First-principles data

HSE run on antiferrodistortive SrTiO₃, Hg incorporated on the Ti sublattice (Hg_{Ti}), charge -1, spin 1/2, about C1 symmetry, nucleus: Ti with 6 O at 1.86 to 2.03 Å, 3.95 Å from the atom with the most spin (remark: this charge is never the stable one; some of the distortion may be the host's own) finished: net p spin on the atom (in its PAW sphere) = 0.005 electrons, net d spin on the atom (in its PAW sphere) = 0.012 electrons
r²SCAN run on interstitial-type O defect near the boundary of non-crystalline HfO₂ on non-crystalline In₂O₃, a-In₂O₃, 5.0 Å from interface 2, neighbours 2 In + 1 O at q = +2, 3 In at q = -2, EF = VBM of a-In₂O₃, μ from the O₂ molecule (remark: one site in one model; includes a wider rearrangement of the stack; the defect moves or rebonds away from this site; not converged with the cell's size; not checked against measurements) finished: formation energy (charge 0) = 0.65 eV